Simulation summary

tetragonal CeFe8Si4 (I4/mmm, #139) by DFT (r2SCAN) → volume 13.0 Å³/atom
hexagonal NaSrP (P-62m, #189) by r²SCAN+rVV10 → volume 25.1 Å³/atom